{"formula": "Mn6CuZnN2", "sg": "P4/mmm", "xc": "SevenNet-0 (machine-learned potential)", "B_0 [GPa]": 116}
{"formula": "InAlAsBi", "sg": "Pmm2", "case": "in the unit cell of InAlAsSb", "xc": "PET-OMat-S (machine-learned potential)", "B_0 [GPa]": 55}
{"formula": "In2GaAs3", "sg": "P3m1", "xc": "SevenNet-0 (machine-learned potential)", "B_0 [GPa]": 46}
{"formula": "SnGe2Te3", "sg": "P3m1", "xc": "DFT-LDA", "B_0 [GPa]": 42}
{"formula": "WCrO6", "sg": "P2_1", "xc": "PET-OMat-S (machine-learned potential)", "B_0 [GPa]": 80}
{"formula": "ordered Sr0.5Ca0.5HfO3", "sg": "P4/mmm", "xc": "MACE-MPA-0 (machine-learned potential)", "B_0 [GPa]": 167}
{"formula": "Ni3Sn2Bi2", "sg": "C2/m", "xc": "PET-OMat-S (machine-learned potential)", "B_0 [GPa]": 80}
{"formula": "LiNbO3-type MgSiO3", "xc": "DFT (PBEsol)", "B_0 [GPa]": 231, "experiment": "MgSiO3 (perovskite, Pnma): bulk modulus 254 GPa (K' fixed at 4, high-pressure X-ray diffraction)"}
{"formula": "ordered Ta0.5Nb0.5N", "sg": "P-3m1", "xc": "PET-OMAD-S (machine-learned potential)", "B_0 [GPa]": 305}
{"formula": "BaCo2ZrO6", "sg": "P4/mmm", "xc": "SevenNet-0 (machine-learned potential)", "B_0 [GPa]": 135}
{"formula": "TiMoN2", "sg": "P-3m1", "case": "P-3m1 chemical order, 62% hetero-pairs", "xc": "MACE-MPA-0 (machine-learned potential)", "B_0 [GPa]": 341}
{"formula": "CsInPb2F6", "sg": "R3", "xc": "SevenNet-0 (machine-learned potential)", "B_0 [GPa]": 17}
{"formula": "SiCO4", "sg": "P2_1", "xc": "DFT (PBEsol)", "B_0 [GPa]": 59}
{"formula": "ordered Sc0.25Ga0.5Al0.25N", "sg": "P3m1", "xc": "PET-OMAD-S (machine-learned potential)", "B_0 [GPa]": 172}
{"formula": "cubic Laves phase LuAl2", "sg": "Fd-3m", "xc": "DFT (PBEsol)", "B_0 [GPa]": 88}
{"formula": "cubic AlP", "xc": "DFT (PBE)", "B_0 [GPa]": 83, "experiment": "bulk modulus 95 GPa"}